First-principles data

formula & space group & case & functional & result \\
\hline
CoPdAs & #216 & fixed RuPdAs cell & r²SCAN & mean nearest-neighbour (NN) spacing 2.488 angstrom; average distance from the Co site to its 4 nearest neighbors 2.488 angstrom \\
LuTe & #187 & fixed ZrTe cell & r²SCAN & mean nearest-neighbour (NN) spacing 2.928 angstrom; average distance from the Lu site to its 6 nearest neighbors 2.928 angstrom \\
ordered Cd$_{0.4}$Zn$_{0.6}$S$_{0.4}$Se$_{0.6}$ & #44 & under biaxial strain of +1.5% in the (001) plane, other dimensions fixed & r²SCAN & mean nearest-neighbour (NN) spacing 2.488 angstrom; shortest Se–X distance (X in the first shell) 2.481 angstrom; longest Se–X distance (X = first-shell neighbor) 2.652 angstrom \\
ordered LiCdP$_{0.5}$As$_{0.5}$ & #160 & fixed Li$_2$Cd$_2$PSb cell & r²SCAN & mean nearest-neighbour (NN) spacing 2.747 angstrom; average distance from the As site to its 8 nearest neighbors 2.788 angstrom \\
Y$_2$AsTe & #166 & fixed Sc$_2$AsTe cell & r²SCAN & mean nearest-neighbour (NN) spacing 2.791 angstrom; average distance from the Y site to its 6 nearest neighbors 2.846 angstrom \\
Al4InP3Se3 & Pmm2 & on the lattice of Al4GaP3Se3 & r²SCAN & mean nearest-neighbour (NN) spacing 2.352 angstrom; average distance from the In site to its 4 nearest neighbors 2.504 angstrom \\
CdCN2 & R-3m & +3% biaxial strain in the (11-20) plane, other dimensions held & r²SCAN & mean nearest-neighbour (NN) spacing 1.534 angstrom; shortest Cd–X distance (X in the first shell) 2.425 angstrom; longest Cd–X distance (X = first-shell neighbor) 2.467 angstrom \\
ordered Cd$_{0.375}$Zn$_{0.625}$O & #156 & fixed Mg$_3$Zn$_5$O$_8$ cell & r²SCAN & mean nearest-neighbour (NN) spacing 1.929 angstrom; average distance from the Cd site to its 4 nearest neighbors 2.084 angstrom \\
Rb2PdHg2Cl8 & C2/m & +0.75% shear strain between [010] and [001] & r²SCAN & mean nearest-neighbour (NN) spacing 2.489 angstrom; shortest Rb–X distance (X in the first shell) 3.371 angstrom; longest Rb–X distance (X = first-shell neighbor) 3.675 angstrom \\
Cs2K2OIBr & I4mm & on the lattice of Cs2Rb2OIBr & r²SCAN & mean nearest-neighbour (NN) spacing 3.007 angstrom; average distance from the K site to its 2 nearest neighbors 2.800 angstrom \\
Au$_3$Li & #123 & fixed Au$_3$Zn cell & r²SCAN & mean nearest-neighbour (NN) spacing 2.742 angstrom; average distance from the Li site to its 12 nearest neighbors 2.796 angstrom \\
AgCuCo$_2$O$_4$ & #187 & fixed AgCuFe$_2$O$_4$ cell & PBEsol & mean nearest-neighbour (NN) spacing 1.915 angstrom; average distance from the Co site to its 6 nearest neighbors 1.891 angstrom \\